{"compound": "amorphous InGaZnO4 of low density (4.75 g/cm³)", "system": "Ga atom (bonded to 4 O at 1.82 to 1.88 Å) (the higher in coupling of 2 such), defect-free, quenched sample 7", "method": "r2SCAN with semicore states", "remark": "such values missed their lab check; a learned potential made the glass", "C_Q(⁷¹Ga) [MHz]": 14.6}